Simulation summary

Within RPBE, Cl2 adsorbed on W(110)-(2×1)-O with 0.5 ML O in threefold hollows (coverage 0.88 per nm², reacted: split into 2 × Cl (on W), 1 Cl-Cl bond opened) is found to have a shortest bond from adsorbate Cl to surface W of 2.50 Å.